Computed values

Task: estimate the rev-vdW-DF2//r2SCAN+rVV10 result for the etch step H2O2(g) → H2O (near the surface, with no covalent bond to it) + O (on the site's own Si and its neighbour Si), with the surface's Si-Si parted (the first reaction of H2O2 near the Si-Si back bond of (*O)(*Si)(*SiH)SiH; O inserted in one of its back bonds) on Si(100)-(2×1) slab fully H-capped at the dimers, one H per dimer atom (1.18 nm² cell) (remark: not checked against measurements).
Answer: E_ads before reaction (negative = bound) -0.31 eV and energy change from the separated reactants to the product -5.47 eV